## Ta-Ru-Fe compound Ta$_2$RuFe$_3$ in P6$_3$/mmc, (10-10) surface plane, t$_{film}$ = 4.1 Å
PBEsol+DMFT results
highest long-lived on-site d-electron moment in the paramagnetic (PM) phase: 2.131 Bohr magnetons
maximum instantaneous local moment of a d shell: 2.534 Bohr magnetons

## Ti$_6$Ga$_2$As (titanium gallium arsenide) in P-62m, (10-10) surface plane, t$_{film}$ = 12.1 Å
PBEsol+DMFT results
highest long-lived on-site d-electron moment in the paramagnetic (PM) phase: 0.622 Bohr magnetons
maximum instantaneous local moment of a d shell: 1.758 Bohr magnetons
m*/m$_{band}$: 1.358